Calculated properties

n = 3 Ruddlesden–Popper Ti3Sr4O10, strontium-site potassium
functional: the study of a defect (r2SCAN, along one configuration coordinate)
full width at half-maximum (FWHM) of the defect-related PL band at 300 K: 0.60 eV
defect Huang-Rhys factor S: 13.3

monoclinic zirconium dioxide, zirconium-site chromium
functional: the study of a defect (r2SCAN, along one configuration coordinate)
full width at half-maximum (FWHM) of the defect-related PL band at 300 K: 0.70 eV
defect Huang-Rhys factor S: 14.8